Computed values

K4PdPu3O12 (Im-3m)
functional: r²SCAN+U
electron occupation of the 5f subshell per plutonium atom: 4.7
band center ε_5f − E_VBM of occupied Pu states: -2.16 eV
electron occupation of the 2p subshell per oxygen atom: 4.6
band center ε_2p − E_VBM of occupied O states: -2.82 eV

Y4Pt2Ga5 (P2/m)
functional: DFT-r2SCAN
width of the energy range where the principal components of Re ε differ in sign: 0.00 eV
average interband ε₂ between 800 and 2500 nm: 44

Ca-Cu compound Ca2Cu (C2/m, #12)
functional: DFT-r2SCAN
unscreened Drude plasma energy: 3.75 eV
smallest eigenvalue of the unscreened plasma frequency tensor: 3.25 eV
energy of the lowest-lying plasmon: 9.57 eV
localized surface plasmon resonance quality factor −ε_1/ε_2 at 633 nm: 1.6
total solar absorptance of an opaque surface: 27 %
VLT (10 nm film): 56 %

Ho-Al compound Ho2Al (Pnma, #62)
functional: DFT-r2SCAN
ε′(633 nm): -0.08
imaginary permittivity ε″ at 633 nm: 18

Mg-Zr-Pt compound Mg2ZrPt5 (I4/mmm, #139)
functional: DFT-r2SCAN
unscreened Drude plasma energy: 4.27 eV
smallest eigenvalue of the unscreened plasma frequency tensor: 4.13 eV
energy of the lowest-lying plasmon: 22.03 eV
total solar absorptance of an opaque surface: 44 %
VLT (10 nm film): 14 %
width of the energy range where the principal components of Re ε differ in sign: 0.00 eV

lanthanum zinc titanium oxide (La2ZnTi3O10) (I-4m2, #119)
functional: DFT-r2SCAN
bulk modulus: 152 GPa

TmRhAl (Pnma)
functional: DFT-r2SCAN
enthalpy of formation: -1.02 eV per atom

cesium sodium vanadium sulfide (Cs2NaVS4) (P2_1/m, #11)
functional: r²SCAN+rVV10
cell volume per atom: 30.1 A^3/atom